DFT results

Within PBE, wurtzite ZnO is found to have a ΔE relative to P42/mnm of -23.19 meV per atom. Within LDA, NiBr₂ (space group P-3m1) (octahedral 1T input geometry) (remark: doubtful: it includes the strain energy of another functional's geometry) is found to have a ΔE relative to P42/mnm of -1.99 meV per atom. VS₂ (space group Pnnm) was studied in LDA (remark: doubtful: it includes the strain energy of another functional's geometry), where its ΔE relative to P42/mnm equals -39.73 meV per atom.